We ran PET-OMAD-S (machine-learned potential) on L21 AlCu<sub>2</sub>Ti (+2% biaxial strain parallel to (110), zero out-of-plane strain) and found that its softest optical mode frequency at q = 0 (negative if unstable) is 113.3 cm⁻¹. When tetragonal OsPt<sub>4</sub> (space group #87) is calculated with SevenNet-l3i5 (machine-learned potential) (remark: without LO-TO splitting), the highest optical phonon frequency at Γ is 169 cm⁻¹. When unstrained CoSi2 (cubic, Fm-3m) is measured, a = 5.364 Å and the density is 4.95 g/cm³. We ran r²SCAN on fluorite-type cobalt disilicide (space group #225) (-1% equibiaxial strain in (111)) and found that its cell length a is 5.294 angstrom, its density is 5.155 g/cc, its mean nearest-neighbour distance is 2.289 angstrom, its shortest Co nearest-neighbour distance is 2.289 angstrom, its distance from Co to its farthest first-shell neighbor is 2.303 angstrom and its out-of-plane strain normal to (111) is 0.798 %. When tetragonal GaLa<sub>2</sub>MgN (space group #123) is calculated with r²SCAN, the volume is 22.7 Å^3/atom.